| Formula | Symmetry | System | Theory | Result |
|---|---|---|---|---|
| Zr₁₁SnN₁₆ | Pm | neutral nitrogen vacancy, N-rich | DFT-r2SCAN | formation energy E_f 1.94 eV |
| NaBiS₂ | C2/c | - | r2SCAN+rVV10 | E_form -0.88 eV/atom |
| Ca3TeO6 | P21/c | - | DFT-HSE06 | computed Eg^dir 5.88 eV |
| (001)-oriented Ti₈Ta₂₄CuHg₇ surface | P4mm | - | RPBE | RPBE-calculated hydrogen adsorption energy ΔE_H* -0.23 eV; RPBE adsorption energy of OH -0.41 eV; relative adsorption energy Ead(H) − Ead(OH) at the RPBE level 0.17 eV |